First-principles data

HfZr3O8 (space group P-1) / HSE / calculated least direct gap 5.34 eV
ScB₃C₃ (space group #189) / HSE / calculated least direct gap 1.42 eV